When the (100) surface plane of LaRhNP (space group P4/nmm) (7.8 Å film) is calculated with mBEEF, the work function Φ is 3.13 eV.